| crystal | space group | system | functional | remark | result |
|---|---|---|---|---|---|
| Li2AgBiCl6 | R3 | neutral Cl vacancy (site 1 of 2), 30-atom cell | DFT (PBEsol) | - | calculated occupied-unoccupied gap 0.547 eV |
| IO₆RhSr | #149 | neutral rhodium self-interstitial, 27-atom cell | DD-RSH-CAM | - | calculated occupied-unoccupied gap 2.356 eV; M_tot per cell 3 μB; largest local magnetic moment (spin contribution) 0.402 μB |
| rock-salt SnSe | Fm-3m | Ta substituting for Sn, 1 in 16 | hybrid DFT (HSE06) | doubtful: the moment doesn't fit the electron count, so bands are partly filled on this k-mesh | calculated occupied-unoccupied gap 0.000 eV; M_tot per cell 2 μB; largest local magnetic moment (spin contribution) 1.389 μB |
| CaPPt | #26 | neutral vacancy on the platinum sublattice (site 1 of 2), 24-atom cell | r2SCAN+D3(BJ) | - | calculated occupied-unoccupied gap 0.000 eV |
| Al₅As₈Ga₃ | #8 | neutral arsenic on the gallium site (site 2 of 2), 64-atom cell | hybrid DFT (HSE06) | - | calculated occupied-unoccupied gap 0.847 eV |
| CdPb₂SSe₂ | #107 | neutral lead self-interstitial, 30-atom cell | DFT (LDA) | - | calculated occupied-unoccupied gap 0.000 eV |
| B₄CuLi₆O₁₀ | #1 | neutral vacancy on the lithium sublattice (site 2 of 6), 42-atom cell | r2SCAN0 | - | calculated occupied-unoccupied gap 2.791 eV; M_tot per cell 1 μB; largest local magnetic moment (spin contribution) 0.755 μB |
| AlAs₂In₃Sb₂ | #8 | antimony-site tin (site 3 of 4), 1 in 8 | BEEF-vdW | - | calculated occupied-unoccupied gap 0.000 eV |
| H₄Ti₂Zr | #227 | titanium-site tin, 1 in 16 | hybrid DFT (HSE06) | - | calculated occupied-unoccupied gap 0.000 eV |
| AlCoMn₂ | #216 | cobalt-site silicon, 1 in 8 | hybrid DFT (HSE06) | - | calculated occupied-unoccupied gap 0.000 eV; M_tot per cell 69 μB; largest local magnetic moment (spin contribution) 3.947 μB |
| GaIn₂PSb₂ | #156 | neutral gallium on the phosphorus site, 24-atom cell | hybrid DFT (HSE06) | doubtful: the moment doesn't fit the electron count, so bands are partly filled on this k-mesh | calculated occupied-unoccupied gap 0.000 eV; M_tot per cell 0.750 μB; largest local magnetic moment (spin contribution) 0.138 μB |
| Al₂Ga₅Sb₇ | #1 | neutral vacancy on the antimony sublattice (site 1 of 4), 28-atom cell | DFT (r2SCAN) | - | calculated occupied-unoccupied gap 0.000 eV |
| SrAgCrSe3 | P21/m | neutral Se-on-Ag antisite, 24-atom cell | DFT (r2SCAN) | doubtful: the moment doesn't fit the electron count, so bands are partly filled on this k-mesh | calculated occupied-unoccupied gap 0.000 eV |
| PdSe₂ | #14 | palladium-site silver, 1 in 12 | hybrid DFT (HSE06) | - | calculated occupied-unoccupied gap 0.000 eV |
| La₂O₆ScY | #146 | lanthanum-site titanium (site 2 of 2), 1 in 6 | HSE12 | - | calculated occupied-unoccupied gap 3.608 eV; M_tot per cell 1 μB; largest local magnetic moment (spin contribution) 0.843 μB |
| AlCu₄In₃Se₈ | #1 | indium-site mercury (site 1 of 3), 1 in 6 | DFT (LDA) | - | calculated occupied-unoccupied gap 0.000 eV |